hybrid DFT (HSE06) gives ZrTiS<sub>4</sub> (Imma) (remark: doubtful: the cell and its end members may not have kept one structure) an excess enthalpy over a mechanical mixture of Fd-3m TiS<sub>2</sub> and Fd-3m ZrS<sub>2</sub> of 12.70 meV/atom.